Simulation summary

With r²SCAN, we obtain for As2SiTi3Zr3 (space group P-62m) a maximum ρλ over the transport axes of 44.5 ×10⁻¹⁶ Ω m².